Calculated properties

[dielectric-dependent PBE0] GaN/amorphous Zn0.9Y0.1O0.64N0.27 interface (remark: a learned potential made the glass): computed electronic band gap of the insulating layer = 2.248 eV